{"formula": "ordered Sn₀.₅Ge₀.₅O₂", "case": "2D sheet, uniaxially strained by +1.6% along a shortest lattice vector", "xc": "rigid-ion Morse (force field)", "lowest zone-center optical phonon frequency (negative if imaginary) [cm^-1]": 122.0}
{"formula": "TlI (thallium iodide)", "case": "2D sheet, biaxial strain ε_∥ = +3%", "xc": "r2SCAN+rVV10", "lowest zone-center optical phonon frequency (negative if imaginary) [cm^-1]": 19.62}
{"formula": "monoclinic ordered WGe₀.₅Si₁.₅", "sg": "Cm, No. 8", "xc": "MACE-MPA-0 (machine-learned potential)", "lowest zone-center optical phonon frequency (negative if imaginary) [cm^-1]": 124.5}
{"formula": "tetragonal ordered Cd₀.₅Hg₀.₅Te", "sg": "P4̄m2, No. 115", "case": "under uniaxial strain of -2% in the [100] direction", "xc": "PET-MAD-S 1.6 (machine-learned potential)", "lowest zone-center optical phonon frequency (negative if imaginary) [cm^-1]": 15.91}
{"formula": "dolomite MgCaC₂O₆", "sg": "R3̄, No. 148", "case": "-3.6% equibiaxial strain in (0001), other strain components zero", "xc": "DFT-PBEsol", "lowest zone-center optical phonon frequency (negative if imaginary) [cm^-1]": 112.9, "mean high-frequency relative permittivity": 2.864, "isotropically averaged refractive index n(λ → ∞)": 1.692, "optical anisotropy Δn (n_e − n_o)": -0.179, "lab value": "unstrained MgCaC2O6 (dolomite, R-3): refractive index = 1.61 (powder, mean index), size of the birefringence = 0.179 (at 589 nm)"}
{"formula": "rhombohedral ordered Sn₀.₃Si₀.₇", "sg": "R3m, No. 160", "xc": "DFT-r2SCAN", "lowest zone-center optical phonon frequency (negative if imaginary) [cm^-1]": 47.54}
{"formula": "H₂CdO₂", "case": "2D sheet, biaxial strain ε_∥ = +1%", "xc": "DFT-r2SCAN", "lowest zone-center optical phonon frequency (negative if imaginary) [cm^-1]": 223.7}
{"formula": "GeSi2O6", "sg": "C2", "case": "-1% uniaxial strain along [001]", "xc": "PET-OMAD-S (machine-learned potential)", "lowest zone-center optical phonon frequency (negative if imaginary) [cm^-1]": 120.2}
{"formula": "hexagonal intermetallic NaPt₃Al", "sg": "P6/mmm, No. 191", "xc": "SevenNet-0 (machine-learned potential)", "lowest zone-center optical phonon frequency (negative if imaginary) [cm^-1]": 50.19}
{"formula": "orthorhombic CaCl₂", "sg": "Pnnm, No. 58", "xc": "DFT-PBEsol", "lowest zone-center optical phonon frequency (negative if imaginary) [cm^-1]": 44.13}
{"formula": "hexagonal intermetallic MoRu", "sg": "P6̄m2, No. 187", "xc": "DFT-PBE", "lowest zone-center optical phonon frequency (negative if imaginary) [cm^-1]": 131.7}
{"formula": "orthorhombic ZnPbSSe", "sg": "Pmm2, No. 25", "xc": "DFT (LDA)", "lowest zone-center optical phonon frequency (negative if imaginary) [cm^-1]": 43.23}
{"formula": "HfZrO4", "case": "sheet", "xc": "DFT-PBEsol", "lowest zone-center optical phonon frequency (negative if imaginary) [cm^-1]": 65.64}
{"formula": "trigonal HgCdSSe", "sg": "P3m1, No. 156", "xc": "DFT-r2SCAN", "lowest zone-center optical phonon frequency (negative if imaginary) [cm^-1]": 25.47}
{"formula": "hexagonal K₃Cl₂I", "sg": "P6̄m2, No. 187", "case": "at 8 gigapascals", "xc": "DFT (LDA)", "lowest zone-center optical phonon frequency (negative if imaginary) [cm^-1]": 83.64, "mean high-frequency relative permittivity": 3.176}
{"formula": "rhombohedral ordered Si₀.₅Ge₀.₅", "sg": "R3̄m, No. 166", "case": "+1% equibiaxial strain in (0001), other strain components zero", "xc": "DFT-PBEsol", "lowest zone-center optical phonon frequency (negative if imaginary) [cm^-1]": 74.04}
{"formula": "hexagonal ordered PdSe₀.₅Te₀.₅", "sg": "P6̄m2, No. 187", "case": "ε_biax = -1% in the (0001) plane", "xc": "PET-MAD-S 1.6 (machine-learned potential)", "lowest zone-center optical phonon frequency (negative if imaginary) [cm^-1]": 77.64}
{"formula": "Ba2ZrPbO6", "sg": "Fm-3m", "xc": "DFT-PBE", "lowest zone-center optical phonon frequency (negative if imaginary) [cm^-1]": -85.13, "mean high-frequency relative permittivity": 5.301, "isotropically averaged refractive index n(λ → ∞)": 2.302, "optical anisotropy Δn (n_e − n_o)": 0.000}
{"formula": "Ta2Mo3Co3", "sg": "Amm2", "xc": "PET-OMat-S (machine-learned potential)", "lowest zone-center optical phonon frequency (negative if imaginary) [cm^-1]": -63.23}
{"formula": "β-BiI", "sg": "C2/m", "xc": "DFT (LDA)", "lowest zone-center optical phonon frequency (negative if imaginary) [cm^-1]": 23.02}
{"formula": "half-Heusler CoMnSb", "sg": "F4̄3m, No. 216", "xc": "DFT-PBE", "lowest zone-center optical phonon frequency (negative if imaginary) [cm^-1]": 187.2}
{"formula": "hexagonal MgCu₂TiO₄ (magnesium copper titanium oxide)", "sg": "P6̄m2, No. 187", "xc": "rigid-ion Morse (force field)", "lowest zone-center optical phonon frequency (negative if imaginary) [cm^-1]": 119.8}
{"formula": "GeBi2Te4", "case": "sheet", "xc": "DFT-PBE", "lowest zone-center optical phonon frequency (negative if imaginary) [cm^-1]": 26.37}
{"formula": "Ga2NP", "sg": "P3m1", "xc": "DFT-PBEsol", "lowest zone-center optical phonon frequency (negative if imaginary) [cm^-1]": 88.94}